Simulation summary

| formula | space group | case | theory | remark | result |
|---|---|---|---|---|---|
| Ba2HgO2Br2 | C2/m | S on the Br site (S_Br), 1 out of 8 | GGA-PBEsol | - | total magnetization of the cell 1 μ_B; maximum spin magnetic moment on a single atom 0.617 μ_B |
| U2SbAsSe2(010) surface | P21/m | 6.0 Å thick | GGA-PBEsol | - | DOS near E_F (about ±0.2 eV) 2.124 states/eV per atom; spin polarisation in the vicinity of the Fermi level 98.08 %; maximum spin magnetic moment on a single atom 2.157 μ_B |
| Ti3Si2 | P4/mbm | neutral Ti vacancy defect (Vac_Ti) (6-fold site), Ti-rich limit, 30-atom supercell | r²SCAN | - | E_form 3.75 eV |
| TiTaRu2 | Cmmm | neutral Ru vacancy defect (Vac_Ru) (8-fold site), 24-atom supercell, elemental reference states | HSE | doubtful: it includes the strain energy of another functional's geometry | E_form 1.99 eV |
| K2CuCoH6 | - | slab model of the (11-20) surface, ~11 Å thick, indexed on the ordered crystal's axes, outermost H replaced by Cl | GGA-PBEsol | - | z_max − z_min of the atomic positions 11.82 Å; shortest interatomic distance between a substituted site and the remainder of the film 2.301 Å |
| Rh2Pt5 | C2/m | - | OFR2 | doubtful: it includes the strain energy of another functional's geometry | enthalpy of formation -0.01 eV per atom |
| GaAlBN3 | P21 | - | r²SCAN | - | lattice constant a 5.117 Å; b-axis length 4.739 Å; cell length c 5.125 Å |
| Ta2Fe3Ga | P63/mmc | Hg on the Ga site (Hg_Ga), 1 out of 6 | GGA-PBEsol | - | substitution energy 2.33 eV |
| CsMnBiCl6 | P312 | - | HSE | - | calculated maximum gap around the Fermi energy 4.796 eV; calculated E_LUMO − E_HOMO 4.796 eV; maximum spin magnetic moment on a single atom 4.636 μ_B |
| Pb5Sn2S7 | P-1 | neutral Pb vacancy defect (Vac_Pb) (site 2 of 3), 28-atom supercell, elemental reference states | vdW-DF3-opt2 | doubtful: it includes the strain energy of another functional's geometry | E_form 1.71 eV |
| TlIn4I5 | C2/m | Cd on the In site (Cd_In) (site 2 of 2), 1 out of 12 | DD-r2SCANH | doubtful | calculated maximum gap around the Fermi energy 1.172 eV |
| NaAgN2O4(100) surface | Fdd2 | 3.8 Å thick | r²SCAN | - | ionization potential 5.94 eV |